Computed values

Calculations on an α-In2Se3-type monolayer of In2Te3 (in a form with sixfold metals and the middle anion centred (AbCaB), on the polar form's lattice) with DFT-PBEsol (remark: not checked against measurements; the gap closes away from the polar form, so it's sensitive to the k-mesh) yield a total energy referenced to the polar state of 126.34 meV per 5-atom cell. With DFT (LDA), we obtain for a single quintuple layer of In2S2Se in the α-In2Se3 type with S-In-S-In-Se atomic sheets from the bottom (the polar form is the one with its fourfold metal below, in a form with sixfold metals and the middle anion off-centre, on the polar form's lattice) (remark: not checked against measurements) a total energy referenced to the polar state of -8.84 meV per 5-atom cell. With HSE06 on r2SCAN+rVV10 geometries, we obtain for AlGaSSe2 in a single α-In2Se3-type layer with bottom-up stacking Se, Al, S, Ga, Se (energy zero: polar form, fourfold metal down, structure: AbCaB, sixfold metals, middle anion centred, lattice of the polar form) (remark: not checked against measurements; the polar form has no barrier to reversal) a total energy referenced to the polar state of 419.97 meV per 5-atom cell.